Benchmark for KMo3Se3 (P63/m)

Lattice constant c. Calculations give 4.436 Å with LDA and 4.492 Å with r2SCAN. Measurements give 4.481 Å and 4.493 Å (Tl2Mo6Se6 type, single crystal, X-ray diffraction).

Lattice constant a. Calculations give 9.188 Å with r2SCAN and 8.807 Å with LDA. Experiment gives 9.049 Å (Tl2Mo6Se6 type, single crystal, X-ray diffraction) and 9.01 Å.